Calculated properties

When AgCu3V4O12 [Im-3] is calculated with r²SCAN, the average volume of silver atoms by Bader partitioning is 14.0 Å3, the average volume of copper atoms by Bader partitioning is 9.1 Å3, the average volume of vanadium atoms by Bader partitioning is 6.5 Å3 and the average volume of oxygen atoms by Bader partitioning is 10.3 Å3.